Compound, Case, Theory, Remark, Thermodynamic energy threshold E_thr at 0 K [eV]
reaction Ag(N2)(g) + e⁻ → Ag⁻(g) + N2(g), -, r2SCAN-D4//ωB97X-D3(BJ), not checked against measurements, -1.20
gas-phase dissociative electron attachment e⁻ + SbH2Me → SbHMe + H⁻, -, CCSD(T)//ωB97X-D3(BJ), not checked against measurements, 2.07
gas-phase dissociative ionization e⁻ + Zn(iPr)2 → Zn(iPr) + iPr⁺ + 2 e⁻, -, ωB97M-V//ωB97X-D3(BJ), not checked against measurements, 9.76
gas-phase dissociative ionization e⁻ + Sn(allyl)Me3 → Sn(allyl)Me2 + CH3⁺ + 2 e⁻, -, PBE0-D3(BJ)//ωB97X-D3(BJ), not checked against measurements, 12.82
gas-phase dissociative ionization e⁻ + SbH2(vinyl) → SbH(vinyl) + H⁺ + 2 e⁻, -, ωB97M-V//ωB97X-D3(BJ), not checked against measurements, 16.16
the gas-phase dissociative electron attachment e⁻ + Os(OH)4 → Os(OH)3 + OH⁻, -, ωB97M-V//ωB97X-D3(BJ), not checked against measurements; a ground state's spin is unsure, 1.38
gas-phase dissociative ionization e⁻ + BH2(tBu) → BH2⁺ + tBu + 2 e⁻, -, ωB97M-V//ωB97X-D3(BJ), not checked against measurements, 12.27
gas-phase ion-pair formation e⁻ + GeMe3(NEtMe) → GeMe3⁻ + NEtMe⁺ (rearranged) + e⁻, -, ωB97M-V//ωB97X-D3(BJ), not checked against measurements, 7.16
gas-phase dissociative electron attachment e⁻ + InH3(OMe2) → InH2(OMe2) + H⁻, -, ωB97M-V//ωB97X-D3(BJ), not checked against measurements, 2.40
gas-phase DEA reaction GeOF + e⁻ → GeF⁻ + O, -, PBE0-D3(BJ)//ωB97X-D3(BJ), not checked against measurements, 2.93
gas-phase ion-pair formation e⁻ + SnMe3(tBu) → SnMe3⁻ + tBu⁺ + e⁻, -, B2GP-PLYP-D3(BJ)//ωB97X-D3(BJ), not checked against measurements, 7.76
gas-phase dissociative electron attachment e⁻ + SiMe2F → SiMe2⁻ + F, -, r2SCAN-D4//ωB97X-D3(BJ), not checked against measurements, 5.12
gas-phase DEA reaction TiFCl3 + e⁻ → TiCl3⁻ + F, -, CCSD(T)//ωB97X-D3(BJ), not checked against measurements; a large triples correction, 3.63
the gas-phase ion-pair formation e⁻ + InH(NMe3) → In(NMe3)⁺ + H⁻ + e⁻, -, CCSD(T)//ωB97X-D3(BJ), not checked against measurements, 6.62
dissociative electron capture by gaseous MoO2Cl(OH) to give MoOCl(OH) + O⁻, -, ωB97M-V//ωB97X-D3(BJ), "not checked against measurements; unsure, as CCSD(T) disagrees", 4.51
fragmentation of an isolated AuCl(CO) molecule into AuCl⁻ and CO upon electron attachment, -, ωB97M-V//ωB97X-D3(BJ), not checked against measurements, 0.13
gas-phase dissociative electron attachment e⁻ + Mo(NtBu)(OH) → Mo(OH)⁻ + NtBu, -, B2GP-PLYP-D3(BJ)//ωB97X-D3(BJ), not checked against measurements, 4.56
gas-phase dissociative electron attachment e⁻ + In(EtCp)Me2 → InMe2⁻ + EtCp, -, B2GP-PLYP-D3(BJ)//ωB97X-D3(BJ), not checked against measurements, 1.44
gas-phase dissociative ionization e⁻ + Ir(iPr-amd)(CO) → Ir(CO) + iPr-amd⁺ (rearranged) + 2 e⁻, "iPr-amd: N,N'-diisopropylacetamidinato", ωB97M-V//ωB97X-D3(BJ), not checked against measurements, 9.11
"dissociative electron ionisation of an isolated C2H5F molecule into CH2F⁺, neutral CH3 and 2 outgoing electrons", parent molecule: fluoroethane, ωB97M-V//ωB97X-D3(BJ), -, 12.89
gas-phase electron-impact dissociative ionization e + AsFCl → AsCl⁺ + F + 2e, -, B2GP-PLYP-D3(BJ)//ωB97X-D3(BJ), not checked against measurements, 13.24
gas-phase ion-pair formation e⁻ + Hf(OMe)4(NCMe) → Hf(OMe)4⁻ + MeCN⁺ + e⁻, NCMe: acetonitrile, B2GP-PLYP-D3(BJ)//ωB97X-D3(BJ), not checked against measurements, 13.21
gas-phase dissociative electron attachment e⁻ + Ni(CO)(PMe3) → Ni(PMe3)⁻ (as loosely held pieces) + CO, -, PBE0-D3(BJ)//ωB97X-D3(BJ), not checked against measurements; the double hybrid and the other functionals disagree, 2.04
gas-phase ion-pair formation e⁻ + SiH3(NsBu2) → SiH2(NsBu2)⁺ + H⁻ + e⁻, -, r2SCAN-D4//ωB97X-D3(BJ), not checked against measurements, 8.92
gas-phase ion-pair formation e⁻ + GeMe(OH)3 → GeMe(OH)2⁺ + OH⁻ + e⁻, -, PBE0-D3(BJ)//ωB97X-D3(BJ), not checked against measurements, 9.76
gas-phase ion-pair dissociation e⁻ + B(CF3)Cl2 → B(CF3)Cl⁺ + Cl⁻ + e⁻, -, CCSD(T)//ωB97X-D3(BJ), not checked against measurements, 9.86
the gas-phase dissociative electron attachment e⁻ + SiHEt → SiEt⁻ + H, -, r2SCAN-D4//ωB97X-D3(BJ), not checked against measurements, 2.05
gas-phase dissociative ionization e⁻ + Hf(MeCp)2(OMe) → Hf(MeCp)2⁺ + OCH3 + 2 e⁻, -, ωB97M-V//ωB97X-D3(BJ), not checked against measurements, 10.18
gas-phase ion-pair dissociation e⁻ + CClI3 → CI3⁺ + Cl⁻ + e⁻, -, CCSD(T)//ωB97X-D3(BJ), not checked against measurements, 6.69
gas-phase ion-pair dissociation e⁻ + GaCl3(NH3) → GaCl2(NH3)⁺ + Cl⁻ + e⁻, -, r2SCAN-D4//ωB97X-D3(BJ), not checked against measurements, 7.60
gas-phase dissociative ionization e⁻ + FeCp(OH) → Fe(OH) + Cp⁺ + 2 e⁻, -, r2SCAN-D4//ωB97X-D3(BJ), not checked against measurements; a ground state's spin is unsure, 11.79
dissociative electron capture by gaseous IrFCl to give IrCl + F⁻, -, CCSD(T)//ωB97X-D3(BJ), not checked against measurements, 1.34